DFT results

Within r2SCAN meta-GGA, Fe2Cr21C6 (Fm-3m) is found to have a mean Bader basin volume (Cr) of 10.1 Å³, a mean Bader basin volume (Fe) of 12.3 Å³ and a mean Bader basin volume (C) of 9.5 Å³.

Within r²SCAN+rVV10, ZrCs2Br4F2 (C2/m) is found to have an electrons per atom (filled shells, Cs 5p) of 6.0, a band centre from the valence band top (filled shells, Cs 5p) of -6.44 eV, an electrons per atom (filled shells, Zr 4d) of 1.9, a band centre from the valence band top (filled shells, Zr 4d) of -2.89 eV, an electrons per atom (filled shells, Br 4p) of 5.5 and a band centre from the valence band top (filled shells, Br 4p) of -1.14 eV.

Hf2MoNi (P4/mmm) was studied in r2SCAN meta-GGA, where its unscreened plasma energy of free electrons equals 4.91 eV, its least unscreened plasma energy over polarisations equals 4.41 eV, its lowest plasmon equals 12.45 eV, its plasmonic quality −ε1/ε2 at 633 nm equals 0.05, its sunlight absorbed by an opaque piece equals 40 % and its daylight through a 10 nm film equals 25 %.

LiRb2BrF6 (Pmmn) was studied in HSE06 hybrid DFT, where its calculated least direct gap equals 5.12 eV and its calculated band gap with spin-orbit coupling equals 5.01 eV.

Within r²SCAN+rVV10, C6H11N3O3 (P21) is found to have an elastic constant (C44) of 4.5 GPa, an elastic constant (C55) of 7.2 GPa, an elastic constant (C66) of 5.5 GPa, an elastic constant (C15) of -5.0 GPa, an elastic constant (C25) of -0.2 GPa and an elastic constant (C35) of -6.1 GPa.

Within r²SCAN+rVV10, AgGdFr2Cl6 (Fm-3m) is found to have a magnetisation of 0.26 T.

Within r2SCAN meta-GGA, PuLiKS3 (Cmcm) is found to have a magnetic moment of 0.7 μB per atom.

Within r2SCAN meta-GGA, AlIr4Y2Ge3 (P-4m2) is found to have an interband ε2 (3 eV) of 11 and an interband ε2 (5 eV) of 7.5.